DFT results

formula & symmetry & system & theory & volume [A^3/atom] \\
\hline
Nb3Co2Cu & P-3m1 & - & PET-OMat-S (machine-learned potential) & 14.6 \\
TaMo2 & P4/mmm & - & LDA & 15.6 \\
Pd₅NiHf₃Mg₃ & Cmm2 & at 8 GPa & r²SCAN & 16.0 \\
LaSbAs & P-6m2 & - & SevenNet-l3i5 (machine-learned potential) & 27.9 \\
Au₂TaScCa & I4̄m2 & - & WC & 22.5 \\
VTi₃C₂Ge₂ & P3m1 & - & LDA & 12.3 \\
As₃AlN₃P & P3m1 & - & HISS+SOC & 18.1 \\
Ag2Al2Se2TeS & P1 & at 6 GPa & GGA-PBEsol & 22.0 \\